First-principles data

Formula & Symmetry & Case & Method & Result & observed \\
\hline
Pb5C3Ge2 & #156 & - & DFT (r2SCAN) & average DOS within approximately ±0.2 eV of the Fermi level 0.207 states/eV per atom & - \\
SnSSe & #187 & same cell size and shape as WSSe & LDA+SOC & average DOS within approximately ±0.2 eV of the Fermi level 0.472 states/eV per atom & - \\
SbRuO3 & #99 & - & DFT-PBEsol & average DOS within approximately ±0.2 eV of the Fermi level 0.433 states/eV per atom & - \\
NiPtCoFe5 & #123 & - & DFT-PBEsol & average DOS within approximately ±0.2 eV of the Fermi level 1.009 states/eV per atom; spin polarization near the Fermi level -40.72 %; maximum site-projected spin moment 2.587 μB & - \\
NiRu & #123 & - & WC & average DOS within approximately ±0.2 eV of the Fermi level 1.377 states/eV per atom; avg. Fermi velocity vF 3.699 10⁵ m/s & - \\
NbMoCN & #25 & - & DFT-PBEsol & average DOS within approximately ±0.2 eV of the Fermi level 0.150 states/eV per atom & - \\
Zr2SiGe & #47 & - & DFT-PBE & average DOS within approximately ±0.2 eV of the Fermi level 0.427 states/eV per atom; avg. Fermi velocity vF 3.990 10⁵ m/s & - \\
NiCo2Ti & #123 & -0.8% (100) biaxial strain & DFT-PBEsol & average DOS within approximately ±0.2 eV of the Fermi level 0.971 states/eV per atom; avg. Fermi velocity vF 2.354 10⁵ m/s; spin polarization near the Fermi level -47.39 %; maximum site-projected spin moment 0.876 μB; strain energy per atom 1.479 meV atom⁻¹; avg. in-plane stress (+ = tension) -2.221 GPa & - \\
TiTaRu2 & P4/mmm & +2% uniaxial strain along [001], other dimensions held & DFT-PBEsol & average DOS within approximately ±0.2 eV of the Fermi level 0.809 states/eV per atom; avg. Fermi velocity vF 3.318 10⁵ m/s; strain energy per atom 5.089 meV atom⁻¹; tension-positive uniaxial stress 6.120 GPa & - \\
PtPb4 & Ccce & - & DFT-PBEsol & average DOS within approximately ±0.2 eV of the Fermi level 0.398 states/eV per atom & - \\
Ag2CdSnO4 & P4mm & - & DFT (r2SCAN) & average DOS within approximately ±0.2 eV of the Fermi level 0.306 states/eV per atom & - \\
L10 FeNi & - & under uniaxial strain of +0.75% in the [001] direction & LAK & average DOS within approximately ±0.2 eV of the Fermi level 0.599 states/eV per atom; avg. Fermi velocity vF 5.088 10⁵ m/s; spin polarization near the Fermi level -57.43 %; maximum site-projected spin moment 3.022 μB & unstrained Fe0.5Ni0.5 (alloy, Fm-3m): ordered moment = 2.54 μB (single crystal, for Fe, 300 K, disordered, neutron scattering) \\
Pd2Pt2GeSi3 & #6 & - & DFT-PBE & average DOS within approximately ±0.2 eV of the Fermi level 0.256 states/eV per atom & - \\
RuRe2B2 & #127 & - & DFT-PBEsol & average DOS within approximately ±0.2 eV of the Fermi level 0.622 states/eV per atom & - \\
Ga4Sr & #139 & - & PBE+D3(BJ) & average DOS within approximately ±0.2 eV of the Fermi level 0.210 states/eV per atom & - \\
Al2CuLi & #225 & same cell size and shape as LiPdAl2 & DFT (LDA) & average DOS within approximately ±0.2 eV of the Fermi level 0.231 states/eV per atom; avg. Fermi velocity vF 8.994 10⁵ m/s & - \\